Formula; Symmetry; System; Method; Remark; Result
bare Mo(110); -; S atom (bonded to 4 Mo of the surface) of adsorbed atomic S, coverage 0.89 per nm²; RPBE ΔSCF on r2SCAN+rVV10 geometries; -; S 2p3/2 BE (vs. EF, one-point calibration to experiment) 161.71 eV
α-cristobalite SiO2(101) with 4.9 single silanols per nm²; -; band of the torsion of OH bonded to Hf (one mode per cell) at the reacting site after the step Hf-O-H* + TiCl4 → Hf-O-TiCl3* + HCl (earlier: HfCl4 binds at O-H and loses Cl as HCl, then H2O replaces the grafted group's Cl with OH, releasing HCl (three times)), 1.6 nm² cell; r2SCAN+rVV10; "the product may have lower forms; less sure, as it couples to atoms that were held"; weight of the assigned motion in the band 68 %
cubic magnesium oxide (MgO); Fm-3m; Li–Li complex (Li_Mg–Li_Mg), charge 0, spin 1, about D2h symmetry, nucleus: Mg with 6 O at 2.07 to 2.12 Å, 2.12 Å from the atom with the most spin, mean of 4 alike; hybrid DFT (HSE06); HSE06, which gave the structure, may spread the hole too far; "²⁵Mg quadrupolar coupling constant CQ 2.84 MHz; electric field gradient asymmetry parameter 0.04; spin density integrated over the atom's Voronoi cell -0.006 electrons; spin-up minus spin-down s occupation in the atom's PAW sphere -0.001 electrons; integrated p spin density inside the atomic PAW sphere -0.001 electrons; atomic d spin population ρd (PAW sphere) -0.001 electrons"
orthorhombic antimony selenide; Pnma; H in an interstitial position (H_i); hybrid DFT (HSE06); -; "nearest-neighbor H-Se distance (charge state +1) 1.48 Å; nearest-neighbor H-Sb distance (charge state -1) 1.74 Å"
first transition state in the aqueous cleavage of the Si-O bond of Si(OH)3-OGe(OH)3 (a cluster model of SiGe's oxide) by HF2⁻ with NH4⁺; -; "3 further explicit waters, etchant at 1 mol/L, its parts already together, associative path; at this point: Si-F forms"; ωB97M-V/SMD//B3LYP-D4; -; "Wiberg bond order (WBO) of the silicon–oxygen bond to the leaving group 0.74; IAO net charge q(Si) of the central atom 1.92 e; leaving O atom charge (IAO) -0.98 e; Wiberg index of the developing Si···F bond 0.20"
cubic zirconium carbide (ZrC); Fm-3m; substitutional Sc impurity at the Zr site (Sc_Zr); PBEsol on r2SCAN geometries; not checked against measurements; solution energy of Sc relative to bulk Sc and bulk Zr 1.01 eV
a free-standing (101) film of 8 cation layers cut from polar orthorhombic (Pca21) HfO2; -; polar axis c, with 3 × (O added as a peroxide) on each face per 36 Å² cell; PBEsol on r2SCAN+rVV10 geometries; not checked against measurements; difference in vacuum energy level, positively poled face minus negatively poled face -2.02 eV
cubic boron arsenide (BAs); F-43m; cleavage fracture on (110) planes, cut between atomic planes 1.69 Å apart, with B and As outermost on both sides; DFT (r2SCAN); -; "rigid-body separation energy E_sep at a crack opening of 0.15 Å 0.153 J/m^2; rigid-body separation energy E_sep at a crack opening of 0.3 Å 0.524 J/m^2; rigid-body separation energy E_sep at a crack opening of 0.45 Å 1.014 J/m^2; rigid-body separation energy E_sep at a crack opening of 0.6 Å 1.551 J/m^2; rigid-body separation energy E_sep at a crack opening of 0.8 Å 2.267 J/m^2; rigid-body separation energy E_sep at a crack opening of 1.05 Å 3.072 J/m^2"
hexagonal hafnium (Hf); P63/mmc; substitutional K dopant (K_Hf); DFT (r2SCAN); -; "atomic magnetic moment of potassium 0 Bohr magnetons; defect relaxation volume 8.8 Å3; minimum K-Hf distance 3.21 Å"
the reaction CH3CH2I* → CH3CHI* + H* on Ru(0001) precovered with 2.5 acac per nm²; -; 1.59 nm² cell, acac: acetylacetonate; optB88-vdW//rev-vdW-DF2; "the same calculation in rev-vdW-DF2 missed its lab check on clean surfaces' barriers; the barrier may be too high, as the path starts above the reactants' lowest state"; "reaction barrier measured from the adsorbed reactant 1.68 eV; reverse activation barrier from the separately adsorbed products 0.87 eV; ETS relative to the gas-phase reactant 0.17 eV"
wurtzite gallium nitride; P63mc; vacancy–In complex (V_N–In_Ga), charge 0, spin 1/2, about Cs symmetry; DD-PBE0 on HSE06 geometries; -; "integrated spin density summed over all Ga sites 0.56 electrons; integrated spin density summed over all In sites 0.08 electrons; integrated spin density summed over all N sites 0.36 electrons"
amorphous InGaZnO_x (In/Ga/Zn molar ratio 1/3/6); -; "In atom (bonded to 6 O; 3.71 Å from the defect) at interstitial H (charge +1; as a hydroxyl; nearest metals Zn at 2.4 Å, Zn at 2.4 Å, Zn at 2.5 Å, Ga at 2.6 Å and Zn at 2.6 Å)"; LAK on r2SCAN geometries; "such values missed their lab check, which had only other elements; a learned potential made the glass"; ¹¹⁵In quadrupolar coupling constant C_Q -289 MHz
cubic Y2O3; Ia-3; Si on Y's site next to a vacancy of O, charge 0, spin 1/2, on the Y site with 6 O at a mean 2.28 Å, about C1 symmetry, nucleus: O with 1 Si at 1.68 Å and 3 Y at 2.41 to 2.48 Å, 1.68 Å from the atom with the most spin; hybrid DFT (HSE06); this charge is never the stable one; integrated p spin density inside the atomic PAW sphere 0.027 electrons
HfZrO4; Pc; Mg on Hf's site next to Y on Hf's site, polar orthorhombic phase, Hf and Zr in alternate (001) planes, charge 0, spin 1/2, about C1 symmetry, nucleus: Hf with 8 O at 2.04 to 2.63 Å, 2.63 Å from the atom with the most spin; hybrid DFT (HSE06); "a lower, rearranged state exists; the isotropic part lacks core polarization"; "smallest-magnitude principal value of the ¹⁷⁷Hf hyperfine tensor -9.50 MHz; ¹⁷⁷Hf principal hyperfine coupling constant (middle by magnitude) -10.3 MHz; largest-magnitude principal value of the ¹⁷⁷Hf hyperfine tensor -11.3 MHz"
gaseous GeOF2; -; name: difluorooxogermanium; binary-encounter-Bethe (BEB) theory on G0W0 levels//ωB97X-D3(BJ); not checked against measurements; "total electron-impact ionization cross section at 200 eV 5.79 Å²; total electron-impact ionization cross section at 500 eV 3.72 Å²; total electron-impact ionization cross section at 1000 eV 2.34 Å²"
amorphous In-Ga-Zn oxide (In:Ga:Zn = 3:2:1); -; "O atom (bonded to 1 In, 1 Ga and 1 Zn; 3.56 Å from the defect) at an O vacancy (charge 0; the missing O was bonded to 3 In; nearest metals In at 1.9 Å, In at 1.9 Å, In at 2.5 Å, In at 3.0 Å and Ga at 3.4 Å)"; LAK on r2SCAN geometries; "such values missed their lab check; a learned potential made the glass"; C_Q (e²qQ/h) of ¹⁷O 5.75 MHz
the aqueous oxidation of the Si-Si bond of SiHF2-SiH3 (a cluster model of silicon) by H2O2 with HCl; -; 3 further explicit waters, etchant at 1 mol/L, its parts already together, multistep oxidation; LC-ωPBE-D3(BJ)/SMD//B3LYP-D4; "this method missed its lab check; in ωB97M-V/SMD it lies below a neighboring minimum, so is no barrier from that side"; ΔG at 25 °C from the separated reactants to the first transition state (Si–O bond formation with hydrogen transfer) 43.1 kJ/mol
Ge at the Σ5 (001) twist grain boundary in fcc Rh; -; one solute atom per 0.72 nm²; RPBE; the same calculation in r2SCAN missed its lab check; energy change on moving the solute from a substitutional site in bulk Rh to the most stable segregation site -0.52 eV
As vacancy close to the In0.5Ga0.5As(110)/Al2O3 interface; -; 0.6 Å into the In0.5Ga0.5As from interface 1, the upper (110) face of In0.5Ga0.5As against Al2O3, at a site bonded to 1 Al + 2 Ga + 1 In; hybrid DFT (HSE06); "one site in one model; this method missed its lab check"; isotropic 69Ga hyperfine splitting constant of the atom bearing the most spin density, in the 0 charge state 1159.6 MHz
gas-phase reaction Ru(C2H5)Cp(CO)2 + SiF(OH)(OSiH3)2 → Ru(OSiF(OSiH3)2)Cp(CO)2 + C2H6; -; "second reactant: a molecular model of a silanol beside a fluoride; surface modeled: silica"; PW6B95-D3(BJ)//ωB97X-D3(BJ); "not checked against measurements; one step's saddle wasn't found in DFT"; enthalpy of the singlet transition state for step 1 of 2 relative to the separated reactants at 298 K 112.8 kJ/mol
one Nb atom on free-standing monolayer 1H-MoS2 with Nb in place of one Mo; -; where it lands; r2SCAN+rVV10; -; "electrons lost by Nb according to Bader charge analysis 1.11 e; Hirshfeld spin population of Nb, N↑ − N↓ 2.68 Bohr magnetons; net spin magnetization 4 Bohr magnetons; minimum Nb–S distance 2.41 Å; smallest Nb···Nb distance 3.05 Å"
N2 adsorbed on bare Pt(111); -; coverage 0.94 per nm², intact; vdW-DF2; -; d_min(N_ads-Pt_surf) 2.07 Å
clean tungsten (110) surface; -; "reaction F* + SiMe3* → SiMe3F (ligand's removal by a reducing agent's fragment; following SiMe3F → SiMe3* + F*; the grafted Si is bonded to three W of the surface), 1.13 nm² cell"; r2SCAN+rVV10; not checked against measurements; activation energy Ea 0.79 eV
cubic titanium nitride (TiN); Fm-3m; Ga impurity, rich limits set by the pure elements or spontaneous vacancies, ignoring other compounds; RPBE on r2SCAN geometries; the same calculation in r2SCAN missed its lab check; "Q (V_N mechanism, equilibrium, Ti-rich, from the most stable site) 3.90 eV; equilibrium activation energy for diffusion by the N vacancy mechanism, relative to its most stable site (N-rich limit) 9.19 eV"
otherwise H-covered Si(110); -; band of the symmetric B-H stretch of BH2 bonded to Ge (one mode per cell) at the reacting site after the step BH3(g) → BH2* + H* (at two bonded surface atoms (bare Ge and bare Ge)), 1.3 nm² cell; rev-vdW-DF2; "not checked against measurements; the product may have lower forms"; IR band intensity per simulation cell (electric field along the surface normal) 28 km/mol
P vacancy with added F near the interface of Al2O3 on In-terminated InP(001); -; 2.0 Å into the InP from interface 1, the upper cation-terminated (001) face of InP against Al2O3; hybrid DFT (HSE06); "one site in one model; includes a wider rearrangement of the stack; its depth differs with its charge; not checked against measurements"; "energy of reaction for passivation, with the atomic chemical potential fixed by F2 molecules and EF at the centre of the InP band gap (negative if energy is released) -3.95 eV; HF-based passivation reaction energy with 1/2 H2 by-product (negative if exothermic), Fermi energy at mid-gap of InP -1.05 eV"
bare Cu(111); -; "surface Cu atom (bonded to 9 Cu, and to N of the adsorbate; 0.1 Å above the adsorbate-free surface's top heavy atom) beside intact adsorbed SiH3(NEt2), coverage 1.14 per nm²"; PBEsol ΔSCF on r2SCAN+rVV10 geometries; its lab check passed, but had no case like this; "Cu 2p3/2 BE (vs. EF, one-point calibration to experiment) 932.61 eV; Cu 2p3/2 binding energy shift relative to the substrate peak -0.20 eV"
amorphous Ga-Zn oxide (Ga:Zn = 1:1); -; "Zn atom (bonded to 4 O; 3.68 Å from the defect) at an O vacancy (charge +2; the missing O was bonded to 2 Ga and 1 Zn; nearest metals Ga at 1.8 Å, Zn at 2.5 Å, Ga at 2.6 Å, Ga at 2.7 Å and Ga at 3.4 Å)"; DFT (r2SCAN); "such values missed their lab check; a learned potential made the glass; includes a lasting rearrangement of the glass"; "nuclear quadrupole coupling constant C_Q of ⁶⁷Zn -14.3 MHz; quadrupolar asymmetry parameter ηQ 0.64"
Ru(chd)(CO)3 adsorbed on Al-terminated RuAl(100) precovered with 6.2 CH3 per nm²; -; 1.61 nm² cell, chd: 1,3-cyclohexadiene; rev-vdW-DF2; -; "d_min(O–Al), adsorbate O to surface Al 2.03 Å; longest ruthenium-carbon bond length in the adsorbate 2.25 Å; longest intra-adsorbate C-C bond length 1.54 Å; longest carbon-oxygen bond length in the adsorbate 1.18 Å"
amorphous oxide of Ga and Zn in the atomic ratio 2:1; -; "O atom (bonded to 1 Ga and 3 Zn; 3.67 Å from the defect) at interstitial H (charge -1; as a hydroxyl; nearest metals Ga at 2.5 Å, Zn at 2.5 Å, Ga at 2.5 Å, Ga at 2.7 Å and Ga at 2.8 Å)"; HSE06 on r2SCAN geometries; "such values missed their lab check; a learned potential made the glass; metals trap two of the electrons"; C_Q (e²qQ/h) of ¹⁷O 2.36 MHz
surface obtained by adding 8.9 Cl atoms per nm² to bare Al(110); -; recoil ejection of AlCl2 from the surface, kick along the outward normal to the group AlCl2 as a whole, which has 2 Al-Cl bonds to the surface and whose Al lies 1.66 Å below the highest atom, 0.90 nm² cell at 0 K; r2SCAN+rVV10 on r2SCAN geometries; the same calculation in r2SCAN missed its lab check on differences between elements' cohesive energies; energy cost of removing a neutral AlCl2 group with both fragment and surface held rigid 4.17 eV
orthorhombic iridium monosilicide (IrSi); Pnma; interstitial I (I_i) diffusion, at rest I takes a site of Si and pushes that atom out, at the highest saddle for diffusion within the (100) plane, I next to 2 Ir and 5 Si, host Ir/Si displaced off the lattice sites; DFT (r2SCAN); -; "QTAIM atomic charge q(I) 0.05 e; iodine atomic volume V from Bader partitioning 20.1 Å3"